DFT results

formula; space group; system; functional; remark; result
α-quartz SiO2; P3221; Re on Si's site, charge -1, spin 2, about C2 symmetry, nucleus: O with 2 Si at 1.59 to 1.62 Å, 3.55 Å from the atom with the most spin, mean of 2 alike; r2SCAN on HSE06 geometries; the ground state is unsure; "quadrupole coupling eQVzz/h of ¹⁷O -5.52 MHz; net spin on the atom (in its Voronoi cell) 0.006 electrons"
rutile (O2Ti); -; Al_Ti defect, charge +1, spin 1, about Cs symmetry, nucleus: O with 2 Ti at 1.90 to 2.01 Å and 1 Al at 1.91 Å, 2.68 Å from the atom with the most spin; PBEsol on HSE06 geometries; the sign means little, as η is near 1; quadrupole coupling eQVzz/h of ¹⁷O -1.52 MHz
GaInO4Zn; P2/m; Se_O defect, Ga and Zn ordered in rows, charge +3, spin 1/2, on the O site with 1 Ga and 3 In at a mean 2.15 Å, about C1 symmetry, nucleus: O with 1 Se at 1.84 Å, 1 Ga at 1.93 Å and 1 Zn at 2.11 Å, 1.84 Å from the atom with the most spin; r2SCAN on HSE06 geometries; this charge is never the stable one; "quadrupole coupling eQVzz/h of ¹⁷O -7.27 MHz; net spin on the atom (in its Voronoi cell) 0.040 electrons"
α-Al2O3; -; N_i defect, charge +2, spin 1/2, about C1 symmetry, nucleus: O with 4 Al at 1.87 to 1.93 Å, 2.28 Å from the atom with the most spin; HSE06 hybrid DFT; "a lower, rearranged state exists; the sign means little, as η is near 1"; "quadrupole coupling eQVzz/h of ¹⁷O -2.63 MHz; field-gradient asymmetry η 0.96"
monoclinic HfO2; -; F_O–N_i pair, charge +1, spin 1/2, on the O site with 3 Hf at a mean 2.08 Å, about C1 symmetry, nucleus: O with 4 Hf at 2.13 to 2.27 Å, 2.77 Å from the atom with the most spin; r2SCAN on HSE06 geometries; this charge is never the stable one; "quadrupole coupling eQVzz/h of ¹⁷O -0.83 MHz; net spin on the atom (in its Voronoi cell) 0.030 electrons"
antiferrodistortive O3SrTi; -; Mg_Ti defect, charge -1, spin 1/2, about C1 symmetry, nucleus: O with 1 Ti at 1.82 Å, 1 Mg at 2.03 Å and 3 Sr at 2.61 to 2.83 Å, 2.94 Å from the atom with the most spin; r2SCAN on HSE06 geometries; "this charge is never the stable one; some of the distortion may be the host's own"; "quadrupole coupling eQVzz/h of ¹⁷O -0.86 MHz; net spin on the atom (in its Voronoi cell) 0.033 electrons"
zincite (OZn); -; V_Zn–H_i pair, charge 0, spin 1/2, about C1 symmetry, nucleus: O with 4 Zn at 1.96 to 1.99 Å, 3.03 Å from the atom with the most spin; r2SCAN on HSE06 geometries; -; "quadrupole coupling eQVzz/h of ¹⁷O -0.66 MHz; net spin on the atom (in its Voronoi cell) 0.036 electrons"
HfSiO4; I41/amd; vacancy of Hf next to interstitial H, charge 0, spin 1/2, about C1 symmetry, nucleus: O with 1 Si at 1.61 Å and 2 Hf at 2.13 to 2.27 Å, 2.73 Å from the atom with the most spin; r2SCAN on HSE06 geometries; "this charge is never the stable one; the sign means little, as η is near 1"; quadrupole coupling eQVzz/h of ¹⁷O -2.44 MHz